compound	space group	system	method	remark	ΔE relative to the P-6m2 ordered structure (33% unlike pairs) [meV/atom]
Ga2SeS	P-6m2	P-6m2-ordered, unlike-pair fraction 0%	r²SCAN	doubtful: it includes the strain energy of another functional's geometry	0.082
In2SeS	P-6m2	P-6m2-ordered, unlike-pair fraction 0%	MACE-MPA-0+D3(BJ) (machine-learned potential)	-	-0.562